First-principles data

At the r2SCAN+rVV10 level, Mo2Cr2Te5 (P-1) shows a volume of 24.8 A^3/atom.

At the r2SCAN+rVV10 level, VSnYS5 (C2/m) shows a volume of 20.3 A^3/atom.

At the r2SCAN+rVV10 level, InAuMgS2 (P21/m) shows a volume of 19.9 A^3/atom.

At the r²SCAN level, InCuO (P4/nmm) shows a volume of 13.1 A^3/atom.

At the r²SCAN level, Mo2Zr2Si (P-1) shows a volume of 18.0 A^3/atom.

At the HSE06 level, Cu2FeF6 (C2/c) shows a volume of 16.2 A^3/atom.

At the r2SCAN+rVV10 level, BiCu2V (Pmm2) shows a volume of 16.9 A^3/atom.

At the r²SCAN level, GaBe2CuTe4 (I-4) shows a volume of 24.8 A^3/atom.

According to r²SCAN, TcW6Si2 (I4/mmm) has a volume of 14.9 A^3/atom.

According to r²SCAN, GaTaC (P4/nmm) has a volume of 14.7 A^3/atom.

At the r2SCAN+U level, AlVO5B (Cmc21) shows a volume of 9.3 A^3/atom.

According to r²SCAN, In4C (P-43m) has a volume of 22.7 A^3/atom.

At the r²SCAN level, CaSeO4 (Imma) shows a volume of 13.8 A^3/atom.

According to r²SCAN, Ti2MnFeRuCu (P4/nmm) has a volume of 13.8 A^3/atom.

At the r2SCAN+U+rVV10 level, Bi2VO4 (C2/c) shows a volume of 16.9 A^3/atom.

At the r2SCAN+U level, V3MgO4 (Pm-3m) shows a volume of 9.9 A^3/atom.